DFT results

m-HfO2, defect pair of a substitutional La impurity at the Hf site and a substitutional Nb impurity at the Hf site, in the q = 0 charge state
functional: r²SCAN
Bader effective charge of an individual O atom at a distance of 0.7 Å from the defect center: -1.19 e
Bader effective charge of an individual O atom at a distance of 2.4 Å from the defect center: -1.31 e
mean Bader charge per atom for 2 O atoms lying 2.5 Å from the defect center: -1.29 e
Bader effective charge of an individual Hf atom at a distance of 2.8 Å from the defect center: 2.65 e
Bader effective charge of an individual O atom at a distance of 2.8 Å from the defect center: -1.34 e
Bader effective charge of an individual O atom at a distance of 2.9 Å from the defect center: -1.23 e

sapphire (Al2O3), defect pair of a substitutional Cl impurity at the O site and a substitutional Mg impurity at the Al site, in the q = 0 charge state
functional: r²SCAN
mean Bader charge per atom for 3 O atoms lying 2.1 Å from the defect center: -1.65 e
Bader effective charge of an individual O atom at a distance of 2.2 Å from the defect center: -1.65 e
Bader effective charge of an individual Al atom at a distance of 2.3 Å from the defect center: 2.50 e
Bader effective charge of an individual Al atom at a distance of 2.4 Å from the defect center: 2.49 e
Bader effective charge of an individual O atom at a distance of 2.8 Å from the defect center: -1.67 e
Bader effective charge of an individual O atom at a distance of 3.0 Å from the defect center: -1.65 e